DFT results

Formula, Symmetry, Case, Method, Remark, Dipolar hyperfine constant T(¹⁸³W) (A∥ = A_iso + 2T) [MHz]
HfZrO4, Pc, "missing O atom adjacent to a substitutional W impurity at the Hf site, polar orthorhombic phase, Hf and Zr in alternate (001) planes, charge +1, spin 1/2, on the O site with 2 Hf and 2 Zr at a mean 2.19 Å, about C1 symmetry, nucleus: W with 6 O at 1.94 to 2.16 Å, part of the defect and with the most spin", DD-PBE0 on HSE06 geometries, "transition-metal guests' couplings missed their lab check; the orbital term is left out, and may be large; the isotropic part lacks core polarization", -32.5
rutile SnO2, -, "substitutional W impurity at the Sn site, charge +1, spin 1/2, about D2h symmetry, nucleus: W with 6 O at 1.95 to 1.99 Å, part of the defect and with the most spin", r2SCAN on HSE06 geometries, "transition-metal guests' couplings missed their lab check; sensitive to the k-mesh; the orbital term is left out, and may be large; the isotropic part lacks core polarization; in a test radical the isotropic part was over 25% off the all-electron value", -28.6